First-principles data

ωB97M-V/SMD//B3LYP-D4 run on Si–O bond-breaking reaction of the SiO2 model cluster SiF3-OSi(OH)3 with HO2⁻ (O–O bond retained) in water, 3 further explicit waters, etchant at 1 mol/L, associative path (remark: this method missed its lab check) finished: ΔG‡ component at 25 °C from the electronic energy in vacuum = 118.8 kJ mol⁻¹, implicit solvation term in ΔG‡ (25 °C) = -77.8 kJ mol⁻¹, ΔZPE term of the free-energy barrier ΔG‡ at 25 °C = -5.2 kJ mol⁻¹, thermal enthalpy part of the Gibbs energy barrier at 25 °C = -7.2 kJ mol⁻¹, -TΔS term in the Gibbs free energy barrier at 25 °C = 16.5 kJ mol⁻¹
r²SCAN + T-matrix and Boltzmann transport run on zinc-blende GeSi, oxygen incorporated on the germanium sublattice (OGe), ordered model, charge -1, 1 unpaired electron, O relaxed off the site, like an interstitial beside a vacancy, no free-carrier scattering, 1e20 defects/cm³ (remark: this method missed its lab check on dopants that give free carriers; leaves out scattering by the defect's spin or reorientation; the real, disordered material conducts heat much less well) finished: reduction in lattice thermal conductivity at 300 K = 74 %, increase in inverse thermal conductivity at 300 K = 22 m K/kW
rev-vdW-DF2 run on the reaction PtF6* + Si(CH3)3* → PtF5* + SiF(CH3)3* on Pt(111) (remark: the saddle is only one stage's, and another may be higher; DFT didn't follow the whole path) finished: Pt-F bond length in the transition state (breaking bond) = 2.10 Å, TS F···Si distance (bond formation) = 2.15 Å, ν‡ (magnitude of the imaginary frequency, fixed slab) = 175 cm⁻¹, net Bader charge of the adsorbate at the transition state = -0.70 e, zero-point vibrational energy correction to the forward reaction barrier = -0.01 eV
r2SCAN meta-GGA run on Mo3Si (Pm-3n, No. 223), interstitial phosphorus atom (P_i), most stable site, P next to 1 Si and 3 Mo, host Si displaced off the lattice sites finished: P vibrational energy ħω (lowest of three modes, frozen host lattice) = 42 meV, second-lowest of the three local vibrational mode energies of P (host atoms fixed) = 42 meV, energy of the highest of the three local vibrational modes of P in a frozen host lattice = 72 meV